First-principles data

AlAgAu2 (C2/m) (using the Au2AgZn cell parameters) was studied in GGA-PBEsol (remark: without LO-TO splitting), where its highest zone-center phonon frequency equals 252 cm⁻¹.